Relaxed structures from a DFT study of interstitial Zn in Ga7AlAs8 (F-43m)

They can include metastable forms and reference structures, such as a clean host or a free molecule. Learned potentials proposed many of the starting structures, and made any amorphous part.

A periodic cell (Al4As32Ga28Zn, charge +1, net moment 1 μB), relaxed in DD-RSH-CAM:
65
Lattice="0 11.3396 0 -11.3396 0 0 0 0 11.3396" pbc="T T T"
Ga 0 0 0
As -7.156 1.337 1.335
As -1.347 7.146 1.349
As -1.413 1.421 1.413
As -9.921 4.257 1.41
As -4.256 4.251 1.405
As -7.088 7.095 1.418
As -9.92 9.923 1.407
As -4.249 9.927 1.412
Ga -5.782 2.733 2.723
Ga -11.325 2.825 2.822
Ga -8.515 5.683 2.822
Ga -2.751 5.777 2.751
Ga -11.316 8.526 2.843
Ga -5.676 8.52 2.826
Ga -2.82 11.337 2.82
Ga -8.531 11.32 2.851
Zn -4.223 4.181 4.229
As -7.091 4.254 4.244
As -1.412 9.927 4.249
As -9.931 1.411 4.26
As -4.252 1.412 4.253
As -1.404 4.251 4.256
As -9.923 7.088 4.253
As -4.263 7.097 4.263
As -7.085 9.929 4.251
Ga -5.687 0 5.687
Ga -8.511 2.826 5.674
Ga -11.332 5.686 5.687
Al -5.733 5.723 5.733
Ga -8.512 8.516 5.664
Ga -2.826 8.52 5.677
Al -11.314 11.304 5.664
Ga -2.72 2.73 5.784
As -7.094 1.421 7.094
As -9.916 4.257 7.085
As -4.243 4.253 7.09
As -7.119 7.124 7.12
As -1.418 7.096 7.089
As -9.915 9.917 7.089
As -4.25 9.929 7.086
As -1.332 1.336 7.158
Ga -11.309 2.844 8.526
Ga -5.674 2.825 8.511
Ga -8.516 5.668 8.517
Ga -2.821 5.683 8.515
Ga -11.332 8.503 8.505
Ga -5.663 8.516 8.512
Ga -8.505 11.335 8.506
Ga -2.85 11.32 8.532
As -9.921 1.408 9.923
As -4.26 1.411 9.932
As -7.084 4.257 9.917
As -1.41 4.257 9.922
As -9.926 7.084 9.927
As -4.252 7.088 9.923
As -7.087 9.917 9.916
As -1.407 9.922 9.921
Ga -8.524 2.844 11.31
Ga -2.823 2.825 11.326
Al -11.32 5.653 11.32
Ga -5.686 5.686 11.332
Ga -8.504 8.504 11.333
Ga -2.842 8.525 11.317
Al -5.664 11.305 11.315

A periodic cell (Al4As32Ga28Zn), relaxed in DD-RSH-CAM:
65
Lattice="0 11.3396 0 -11.3396 0 0 0 0 11.3396" pbc="T T T"
Ga -0.005 0.003 0.006
As -7.155 1.337 1.322
As -1.42 1.426 1.42
As -4.266 4.246 1.385
As -9.924 4.255 1.398
As -7.088 7.092 1.427
As -1.371 7.117 1.373
As -9.925 9.916 1.406
As -4.247 9.931 1.402
Ga -5.782 2.742 2.728
Ga -11.317 2.831 2.832
Ga -8.537 5.676 2.827
Ga -2.794 5.745 2.794
Ga -11.328 8.518 2.837
Ga -5.673 8.54 2.832
Ga -8.536 11.32 2.84
Ga -2.829 11.331 2.829
Zn -4.233 4.171 4.24
As -7.114 4.256 4.234
As -7.094 9.94 4.246
As -1.402 9.931 4.248
As -9.927 1.404 4.256
As -4.251 1.41 4.252
As -1.383 4.245 4.267
As -9.927 7.1 4.252
As -4.269 7.139 4.27
Ga -5.678 0 5.678
Ga -8.519 2.838 5.662
Ga -11.323 5.68 5.685
Al -5.698 5.691 5.697
Ga -8.503 8.514 5.665
Ga -2.832 8.541 5.674
Al -11.304 11.302 5.666
Ga -2.727 2.739 5.784
As -7.087 1.432 7.087
As -9.912 4.263 7.093
As -4.234 4.256 7.113
As -7.096 7.112 7.096
As -1.427 7.091 7.087
As -9.909 9.913 7.089
As -4.246 9.941 7.096
As -1.318 1.335 7.156
Ga -8.499 0 8.499
Ga -11.302 2.841 8.526
Ga -5.662 2.836 8.517
Ga -8.509 5.679 8.51
Ga -2.826 5.677 8.536
Ga -11.335 8.499 8.501
Ga -5.664 8.513 8.504
Ga -2.839 11.32 8.536
As -9.921 1.403 9.923
As -4.255 1.404 9.927
As -7.091 4.263 9.911
As -1.399 4.256 9.925
As -9.927 7.083 9.927
As -4.252 7.099 9.929
As -7.088 9.913 9.91
As -1.405 9.916 9.927
Ga -8.524 2.842 11.303
Ga -2.833 2.832 11.318
Al -11.325 5.657 11.326
Ga -5.685 5.68 11.325
Ga -8.501 8.499 11.335
Ga -2.836 8.517 11.328
Al -5.666 11.303 11.306

A periodic cell (Al4As32Ga28Zn, charge +2), relaxed in HSE06:
65
Lattice="0 11.3396 0 -11.3396 0 0 0 0 11.3396" pbc="T T T"
Al -5.665 0.003 0.015
Ga -8.494 2.84 0.007
Al -11.331 5.679 0.011
Ga -5.656 5.67 0.001
Ga -8.504 8.509 0.005
Ga -2.817 8.511 0.002
Ga -11.333 11.337 0.007
As -7.091 1.412 1.414
As -1.395 1.451 1.409
As -9.916 4.252 1.415
As -4.219 4.28 1.412
As -7.052 7.106 1.41
As -1.399 7.102 1.417
As -9.912 9.929 1.422
As -4.247 9.92 1.413
Ga -5.653 2.843 2.748
Ga -8.505 0.004 2.833
Ga -11.32 2.843 2.845
Ga -2.816 5.699 2.831
Ga -8.557 5.754 2.763
Ga -11.325 8.511 2.834
Ga -5.652 8.514 2.845
Ga -2.737 11.271 2.756
As -4.208 1.385 4.222
As -7.096 4.287 4.237
As -1.395 4.281 4.232
As -4.234 7.1 4.249
As -7.097 9.916 4.241
As -9.93 1.402 4.253
As -9.919 7.098 4.269
As -1.394 9.919 4.267
Al -11.335 0.004 5.682
Ga -8.584 2.841 5.675
Zn -5.64 2.826 5.679
Ga -2.731 2.845 5.666
Ga -11.326 5.67 5.674
Al -5.662 5.756 5.683
Ga -8.492 8.507 5.676
Ga -2.832 8.515 5.667
Ga -5.662 11.254 5.673
As -7.116 1.388 7.13
As -1.399 1.411 7.106
As -9.922 4.273 7.111
As -4.215 4.295 7.119
As -7.09 7.107 7.107
As -1.395 7.109 7.068
As -9.922 9.916 7.08
As -4.228 9.921 7.109
Ga -2.82 0.005 8.518
Ga -11.332 2.841 8.507
Ga -8.503 5.692 8.517
Ga -11.328 8.508 8.521
Ga -5.659 8.51 8.507
Ga -5.662 2.843 8.601
Ga -2.739 5.759 8.581
Ga -8.575 11.262 8.592
As -9.926 1.436 9.94
As -4.24 1.401 9.944
As -1.395 4.25 9.935
As -7.099 4.275 9.938
As -9.92 7.09 9.938
As -4.252 7.101 9.935
As -7.062 9.916 9.939
As -1.407 9.928 9.927
Ga -2.832 2.844 11.334

A periodic cell (Al4As32Ga28Zn, charge +2), relaxed in DD-RSH-CAM:
65
Lattice="0 11.3396 0 -11.3396 0 0 0 0 11.3396" pbc="T T T"
As -7.103 1.408 1.394
As -1.408 1.45 1.397
As -9.938 4.254 1.391
As -4.231 4.281 1.393
As -7.069 7.109 1.395
As -1.413 7.1 1.395
As -9.927 9.929 1.408
As -4.271 9.922 1.391
Ga -5.666 2.845 2.728
Ga -8.58 5.756 2.739
Ga -2.758 11.271 2.738
Ga -8.518 0.006 2.821
Ga -11.333 2.845 2.83
Ga -2.831 5.699 2.815
Ga -5.667 8.515 2.83
Ga -0.003 8.511 2.818
As -9.95 1.398 4.242
As -4.217 1.384 4.205
As -7.119 4.302 4.214
As -1.41 4.281 4.217
As -4.251 7.098 4.237
As -7.11 9.919 4.227
As -9.934 7.1 4.251
As -1.41 9.924 4.25
Zn -5.68 2.826 5.642
Al -0.015 0.002 5.666
Ga -8.603 2.842 5.662
Ga -2.746 2.844 5.653
Ga -0.001 5.671 5.655
Al -5.684 5.76 5.661
Ga -8.508 8.509 5.659
Ga -2.844 8.514 5.653
Ga -5.673 11.252 5.662
As -7.133 1.384 7.121
As -1.411 1.409 7.088
As -9.94 4.275 7.1
As -4.238 4.296 7.095
As -7.104 7.105 7.087
As -1.409 7.105 7.053
As -9.941 9.919 7.058
As -4.24 9.916 7.098
Ga -2.833 0.004 8.506
Ga -0.007 2.838 8.495
Ga -8.517 5.692 8.504
Ga -5.675 8.506 8.493
Ga -0.004 8.509 8.503
Ga -5.675 2.842 8.585
Ga -2.764 5.751 8.556
Ga -8.593 11.261 8.574
As -9.938 1.436 9.926
As -4.257 1.399 9.934
As -7.112 4.273 9.923
As -1.412 4.255 9.918
As -9.942 7.086 9.923
As -4.268 7.098 9.919
As -7.076 9.92 9.925
As -1.422 9.928 9.913
Al -5.682 0.003 11.336
Ga -8.508 2.842 11.333
Ga -2.843 2.842 11.32
Ga -5.675 5.671 11.325
Al -0.012 5.678 11.332
Ga -8.521 8.509 11.328
Ga -2.836 8.511 11.326
Ga -0.007 11.338 11.332
